A surface Zr atom (bonded to 6 O, and to Br of the adsorbate; 1.7 Å below the adsorbate-free surface's top heavy atom) beside reacted HBr (split into Br (on Zr) and H (on O)) on hydroxylated monoclinic ZrO2(-111), with 4.5 bridging OH per nm² (coverage 0.75 per nm²) was studied in HSE06 ΔSCF on r2SCAN+rVV10 geometries (remark: its lab check passed, but had no case like this; its calibration, in a metal, may not carry over; other products may be lower; less sure for a transition metal in a compound), where its Zr 3d5/2 core-level binding energy (CLBE, from the surface's pre-adsorption vacuum level, aligned to one measured peak) equals 186.22 eV.